Q³ α-cristobalite SiO2(101) surface (4.9 SiOH nm⁻²), gain peak (mostly the O-H stretch of OH bonded to Si) in the infrared difference spectrum (after less before, reacting groups only, field normal to the surface, 20 cm-1 line width) of the step O-HfI3* + H2S → O-HfI2(SH)* + HI (earlier: HfI4 binds at O-H and loses I as HI), lateral cell size 1.6 nm² by r²SCAN+rVV10 (remark: not checked against measurements; the product may have lower forms) => height-matched single-line IR intensity gained per simulation cell 3.4 km/mol